Calculated properties

| Crystal | Symmetry | Case | Method | Remark | Result |
|---|---|---|---|---|---|
| reaction CN* → C* + N* on Sc/Si-terminated ScSi(010) (axes c < a < b) | - | - | RPBE//rev-vdW-DF2 | not checked against measurements | reaction energy for separately adsorbed reactants and products 1.39 eV |
| diamond cubic elemental silicon | - | germanium-platinum pair (Ge$_{Si}$–Pt$_{Si}$), N↑ − N↓ equivalent to 1 μB at q = +1 and 0 μB at q = 0 | HISS + one-dimensional multiphonon theory with HSE06 coupling | the spin is unsure; the pair isn't bound at some charges; the carrier changes its orbital on the way; from an extrapolated curve; such values missed their lab check badly, and real capture can be far faster | σ$_p$ (direct multiphonon, 300 K, q = 0) 7.4e-17 cm² |
| hydroxylated alpha-Al$_2$O$_3$(0001) (15.3 bridging OH/nm²) | - | recoil ejection of Al from the surface, kick along the outward normal to the Al atom, which has 6 Al-O bonds to the surface and lies 1.76 Å below the highest atom, 1.37 nm² cell at 0 K, one trajectory after a recoil of 8.111 eV, the departing fragment being the kicked atoms with any ligands that hung on them, less any that have broken away | r2SCAN molecular dynamics | may be off, as the trajectory didn't conserve energy well | inward force on the departing fragment at 144.17 fs 0.33 eV/Å; inward force on the departing fragment at 160.67 fs 2.98 eV/Å; inward force on the departing fragment at 230.69 fs -2.14 eV/Å; inward force on the departing fragment at 259.24 fs -0.50 eV/Å |
| perovskite BaTiO$_3$/BaSnO$_3$ (111) superlattice | - | bilayer period of 3 + 1 cation planes, mechanically free, symmetry C2 | DD-PBE0 on r2SCAN+rVV10 geometries | not checked against measurements | theoretical E$_g$ 4.0 eV |
| InN:Te (P6₃mc) with [Te] = 8.9×10²⁰ cm⁻³ (2.78% of N sites) | - | regularly spaced neutral dopants, constrained to the pristine r2SCAN cell, no SO coupling | HSE06 on r2SCAN geometries | not checked against measurements | doped-to-undoped band velocity ratio at the Fermi surface, corrected for supercell band folding 1.01; Bloch character of the unfolded band at the Fermi energy 94 %; fraction of the band's weight on tellurium at the Fermi surface 1.4 %; fraction of the band on the replaced host atom prior to doping, at the Fermi surface 1.7 % |
| HfO$_2$:(Y,F) in the polar Pca2₁ phase, 3.12% cation-site Y and 1.56% anion-site F | - | relaxed lattice parameters and positions (zero stress), one Hf$_{31}$YO$_{63}$F SQS, no configurational averaging | DFT (LDA) | not checked against measurements | mean high-frequency relative permittivity 5.10 |
| titanium disilicide (TiSi$_2$) | Cmcm | interstitial gallium (Ga$_{i}$) diffusion, axes a < c < b | PBEsol on r2SCAN geometries | not checked against measurements | migration energy along [100] 1.11 eV; migration barrier within the (010) plane 1.17 eV; migration energy for three-dimensional diffusion 2.24 eV; formation energy of the highest transition state for Ga migration, referenced to bulk Ga 5.43 eV; ΔE (true interstitial − most stable form, on a host atom's site) 0.37 eV; direct interstitial hopping barrier (no intermediate substitutional configuration) 2.00 eV |
| bond-breaking step HCHO* → HCO* + hydrogen adatom on molybdenum (110) with a preadsorbed CO density of 12.5 nm⁻² | - | surface cell area 1.12 nm² | r2SCAN+rVV10//rev-vdW-DF2 | the same calculation in rev-vdW-DF2 missed its lab check on clean surfaces' barriers; the barrier may be too high, as the path starts above the reactants' lowest state; any barrier to entering the layer is left out | E$_{TS}$ relative to the gas-phase reactant -0.93 eV |
| indium monophosphide (InP) | F$\bar{4}$3m | ordered alloy with carbon at a site fraction x = 1/8 on the phosphorus sublattice, In$_8$P$_7$C (F$\bar{4}$3m), uncharged cell, pure shear stress on (111) along [11$\bar{2}$], other stresses zero | RPBE | - | shear stress (true) at 1.4% applied shear strain 0.29 GPa; shear stress (true) at 3.5% applied shear strain 0.70 GPa; shear stress (true) at 7% applied shear strain 1.35 GPa; shear stress (true) at 10.5% applied shear strain 1.95 GPa; shear stress (true) at 14% applied shear strain 2.47 GPa; shear stress (true) at 17.5% applied shear strain 2.92 GPa |
| bare θ-TaN(0001), ending in Ta | - | surface Ta atom (bonded to 3 N, and to 2 O of the adsorbate; level with the adsorbate-free surface's top heavy atom; one of 3 alike) beside reacted RuO4 (split into Ru (on Ta) and 4 × O (on Ta)), adsorption density 1.12 nm⁻² | r2SCAN ΔSCF on r2SCAN+rVV10 geometries | its lab check passed, but had no case like this; the surface is metastable, as it has a lower form; its calibration, in a metal, may not carry over; other products may be lower | Ta 4f7/2 core-level binding energy relative to E$_F$ (calibrated against one experimental peak) 23.30 eV |
| C2/m β-Ga$_2$O$_3$ with 4.17% V-for-Ga substitution (1.6×10²¹ dopants per cm³) | - | neutral impurity under periodic boundary conditions, site surrounded by 6 O, site-symmetry group m (C$_s$), cell held at the undoped r2SCAN lattice, without spin-orbit coupling | LAK on r2SCAN geometries | not checked against measurements | theoretical band center of the majority-spin V d states within the gap relative to E$_{VBM}$ 2.11 eV; theoretical minimum energy of the spin-majority V d level in the band gap, measured from the valence band maximum 1.95 eV; theoretical upper edge of the majority-spin vanadium d level in the band gap above the valence-band maximum 2.28 eV; occupancy of the majority-spin V d-like gap state 100 %; V weight of the majority-spin V d level in the band gap 86 % |
| periclase (magnesium monoxide) | - | titanium-vacancy pair (Ti$_{Mg}$–Va$_{O}$), most stable geometry for each charge state | DFT-r2SCAN | not checked against measurements | (+1/0) level relative to the valence band maximum 3.84 eV; pressure coefficient of the (+1/0) charge transition level with respect to the valence band edge 5 meV/GPa; ∂(E$_{CBM}$ − ε(+1/0))/∂P 56 meV/GPa |
| the gas-phase oxidative addition PtCl2(CO)2 + HBr → PtHBrCl2(CO)2 | - | - | CCSD(T)//ωB97X-D3(BJ) | the same calculation in ωB97M-V missed its lab check on activation energies; its basis overbinds saddles with such heavy atoms, so the barrier is probably too low | ΔH‡(298 K) relative to separated reactants on the singlet surface 162.5 kJ/mol |
| reaction Ru(C2H5)Cp(CO)2* → RuCp(CO)2* + C2H5* on Ru(10-15) precovered with 8.9 O per nm² | - | surface cell area 1.69 nm² | optB88-vdW//rev-vdW-DF2 | the same calculation in rev-vdW-DF2 missed its lab check on clean surfaces' barriers; the layer has a lower arrangement that the search missed; the program warned about an electronic state; the layer rearranges into a higher form than its reference, and a lower one may exist; the search may have missed a lower arrangement of the layer; it binds differently on the clean surface | coverage-induced shift of the transition-state energy from its clean-surface value, both relative to the gas phase 1.39 eV |
| a-La$_2$Si$_2$O$_7$ | - | reaction La-O + CH3OH → La-OCH3 + H-O of one molecule with one La-O bond, one typical site: 2.74 Å bond, attacked La with 7 O neighbors, leaving O with 4 La neighbors, angles to the bond 94°, 105° and 133° | PBE0-D3(BJ) on r2SCAN+rVV10 geometries | not checked against measurements; a learned potential made the glass; other bonds change too; the search is unsure in glasses with a metal | energy of the pre-reaction complex relative to the gas-phase molecule and the bare glass 1.38 eV |
| clean (001) surface of germanium with 2×1 periodicity | - | reaction SnCl2(g) → SnCl2* (addition to dangling bonds; the Sn atom bridges the two sites) at neighbouring atoms of two dimers in one row (bare Ge and bare Ge), 2.56 nm² surface cell | HSE06-D3(BJ)//r2SCAN+rVV10 | not checked against measurements; other bonds change too | product energy referenced to the separated reactants -2.23 eV |
| β-gallia | - | magnesium-tin pair (Mg$_{Ga}$–Sn$_{Ga}$), charge +1, spin 1/2, on the Ga site with 6 O at a mean 2.00 Å and the Ga site with 6 O at a mean 2.00 Å, about C1 symmetry, nucleus: Sn with 6 O at 1.99 to 2.11 Å, part of the defect, 4.82 Å from the atom with the most spin | DD-PBE0 on HSE06 geometries | - | spin density integrated over the atom's Voronoi cell 0.000 electrons |
| Mg-doped polar orthorhombic Hf$_{0.5}$Zr$_{0.5}$O$_2$ (Pca2₁) with Mg on 6.25% of cation sites and charge-compensating vacancies on 3.12% of O sites | - | (001)-oriented film at +2% biaxial strain, single Hf$_{15}$Zr$_{15}$Mg$_2$O$_{62}$ special quasirandom structure, lowest unconstrained polarization-switching path found for 32 formula units | HSE06 on r2SCAN+rVV10 geometries | - | theoretical E$_g$ (at the transition state) 5.7 eV |
| gas-phase Si$_2$H$_6$ activation by IrH(PF$_3$)$_3$ through oxidative addition to yield IrH(SiH$_3$)$_2$(PF$_3$)$_3$ | - | - | ωB97M-V//ωB97X-D3(BJ) | - | Eckart tunneling correction factor for the highest transition state at 100 °C 1; Eckart tunneling correction factor for the highest transition state at 200 °C 1; Eckart tunneling correction factor for the highest transition state at 300 °C 1; Eckart tunneling correction factor for the highest transition state at 400 °C 1 |
| amorphous Ga-Zn oxide (Ga:Zn = 2:1) | - | Zn atom (bonded to 4 O; to 5 O without the defect; 3.87 Å from the defect) at interstitial H (charge -1; as a hydroxyl; nearest metals Ga at 2.2 Å, Ga at 2.2 Å, Zn at 2.4 Å, Ga at 2.9 Å and Ga at 3.1 Å) | DFT-r2SCAN | not checked against measurements; a learned potential made the glass; metals trap two of the electrons; without the cell's charged background, about 0.2 eV higher per unit of positive charge; with the core hole its sign may differ | initial-state Zn 1s core-level shift (CLS) from the mean Zn binding energy in the defect-free film 0.26 eV; Zn 1s binding energy shift in the initial-state approximation, relative to the same atom without the defect 0.14 eV |
| pristine (110) surface of rutile GeO$_2$ | - | ordered monolayer of the sulfonic acid C10H5F17O3S (R-SO3H → RSO3* + H*, R = 1H,1H,2H,2H-perfluorodecyl, H* on a surface anion), 2.24 × 10¹⁴ molecules/cm², 2 per cell | optB88-vdW on rev-vdW-DF2 geometries | not checked against measurements; sensitive to the slab's thickness | energy change per molecule on reaction of the gas with the uncoated surface (negative if energy is released) -3.55 eV |
| an antiparallel bilayer of GaSe-type AlSe on ZrS2 midway between AbC AccA and AbC BaaB stacking | - | sites lettered from the bottom, anions in capitals, strained to a common lattice | DFT (LDA) | not checked against measurements | energy relative to AbC AccA stacking 22.14 meV per unit cell; spacing of the atomic planes bounding the van der Waals gap 3.092 Å; potential step ΔV (upper minus lower vacuum) 129.1 mV |
| first transition state in the aqueous cleavage of the Ti-N bond of TiF3-NH2 (a cluster model of the oxidised surface of a nitride of Ti) by HF2⁻ | - | 3 further explicit waters, etchant at 1 mol/L, a path on which the metal first binds the new group; at this point: Ti-F forms | ωB97M-V/SMD//B3LYP-D4 | - | Ti-N Wiberg bond order (bond to the leaving group) 0.36; IAO charge on the central Ti atom 1.61 e; IAO charge q(N) of the leaving atom -0.80 e; WBI(Ti–F, forming) 0.05 |
| aminated monoclinic HfO2(001), with 3.8 bridging NH2 and 3.8 bridging OH per nm² | - | band of the N-H stretch of NH bonded to three Hf (one mode per cell) at the reacting site after the step N-H* + HfCl4 → N-HfCl3* + HCl, 1.1 nm² cell | DFT-PBEsol | not checked against measurements; the product may have lower forms | I$_{IR}$ per cell (E ⊥ surface) 0.1 km/mol |